r2SCAN meta-GGA predicts that Sr2Sc2O5 (Pbam, orthorhombic) has a volume of 14.3 Å³/atom.